Computed values

Co₂RuNi₂Si₁₀ (Imm2)
functional: optB88-vdW
remark: doubtful: it includes the strain energy of another functional's geometry
energy of mixing from Co3Ni2Si10 and Ru3Ni2Si10 in the Immm structure: 4.356 meV/atom